adsorbate-free Co (0001) facet, C atom (bonded to 3 H and N; one of 2 alike) of intact adsorbed 1,3-dimethylimidazol-2-ylidene, adsorption density 1.19 nm⁻² / RPBE ΔSCF on r²SCAN+rVV10 geometries (remark: its lab check passed, but had no case like this; the hole is probably overscreened in this small cell) / core-level C 1s binding energy (from the Fermi level, calibrated to one measured line) 285.93 eV